Simulation summary

* La-Y-Ni-Zn compound LaY2Ni4Zn2 in C2/m, (010) face, film 4.1 angstroms in thickness: vdW-DF3-opt1 work function 2.88 eV
* YGaGe (yttrium gallium germanide) in P3m1, (11-20) face, film 8.2 angstroms in thickness: r2SCAN+D3(BJ)-ATM work function 4.16 eV
* orthorhombic CaZrO3 in Pnma, Gd substituting for Ca, 1 in 8: r2SCAN (remark: doubtful) total spin moment per cell 6.46 μ_B, maximum local spin moment 6.834 μ_B
* La2SnGe2 in P4/mbm: PET-MAD-S 1.6 (machine-learned potential) bulk modulus 55 GPa
* La-Cu-In compound LaCu4In in F-43m, Y at the La position (Y(La)), 12.5% Y doping: r2SCAN unit-cell parameter a 7.340 Å, mean dopant–neighbour distance over the 16 closest atoms 3.027 Å, relative change in volume per atom -0.910 %
* BaZnTiSe4, (100) film, about 12 Å thick (on the ordered crystal's own axes), with S for the outermost Se: HISS electron affinity χ 3.51 eV
* Ga3AlNP3 in Pmm2, Ge at the Al position (Ge(Al)), 1/4 substitution: r2SCAN+rVV10 substitution energy 2.00 eV
* Ni2HfGe2 in I4/mmm, Cu substituting for Ni, 25% Cu: r2SCAN unit-cell parameter a 3.793 Å, cell parameter along the c axis 10.14 Å, mean dopant–neighbour distance over the 4 closest atoms 2.349 Å, relative change in volume per atom 0.977 %